{"compound": "Ag₂CV₂", "space_group": "#166", "method": "PBEsol", "wavenumber of the lowest-lying optical phonon at the Brillouin zone centre (negative if imaginary) [cm-1]": 63.28, "ρab (phonon-limited, 300 K) [μΩ·cm]": 25.70, "ρc (phonon-limited, 300 K) [μΩ·cm]": 44.40, "300 K electron mean free path [nm]": 4.941}
{"compound": "Au₂BaInZn", "space_group": "#119", "method": "HSE06", "wavenumber of the lowest-lying optical phonon at the Brillouin zone centre (negative if imaginary) [cm-1]": 51.04}
{"compound": "Ni₆P₄Ti", "space_group": "#187", "method": "PBEsol", "wavenumber of the lowest-lying optical phonon at the Brillouin zone centre (negative if imaginary) [cm-1]": 70.00}
{"compound": "C₂GaSTi₄", "space_group": "#187", "method": "MACE-MPA-0 (machine-learned potential)", "wavenumber of the lowest-lying optical phonon at the Brillouin zone centre (negative if imaginary) [cm-1]": 101.7}
{"compound": "Cs2Na2SeTe", "space_group": "P4mm", "method": "r²SCAN", "wavenumber of the lowest-lying optical phonon at the Brillouin zone centre (negative if imaginary) [cm-1]": 44.00, "relative permittivity εr (electronic contribution, averaged over directions)": 3.858, "polarization-averaged long-wavelength refractive index": 1.964, "linear birefringence (e-ray index minus o-ray index)": -0.017}
{"compound": "AgLuMg₂", "space_group": "#216", "method": "optB86b-vdW", "wavenumber of the lowest-lying optical phonon at the Brillouin zone centre (negative if imaginary) [cm-1]": 96.34}
{"compound": "Ge₂V₂Y", "space_group": "#139", "method": "PET-OMat-S (machine-learned potential)", "wavenumber of the lowest-lying optical phonon at the Brillouin zone centre (negative if imaginary) [cm-1]": 124.4}
{"compound": "CuGeLa₂", "space_group": "#225", "method": "HSE06", "wavenumber of the lowest-lying optical phonon at the Brillouin zone centre (negative if imaginary) [cm-1]": 68.99}
{"compound": "bismuth selenide bromide", "space_group": "#11", "method": "rVV10", "wavenumber of the lowest-lying optical phonon at the Brillouin zone centre (negative if imaginary) [cm-1]": 27.08}
{"compound": "Ag₃In₂ScTe₆", "space_group": "#5", "method": "SevenNet-0 (machine-learned potential)", "wavenumber of the lowest-lying optical phonon at the Brillouin zone centre (negative if imaginary) [cm-1]": 30.04}
{"compound": "AlAu2Cu9", "space_group": "P-3m1", "method": "MACE-MPA-0 (machine-learned potential)", "wavenumber of the lowest-lying optical phonon at the Brillouin zone centre (negative if imaginary) [cm-1]": 62.76}
{"compound": "FI₂KSn", "space_group": "#11", "system": "under biaxial strain of +1.5% in the (001) plane", "method": "r2SCAN+D3(BJ)", "wavenumber of the lowest-lying optical phonon at the Brillouin zone centre (negative if imaginary) [cm-1]": 34.67}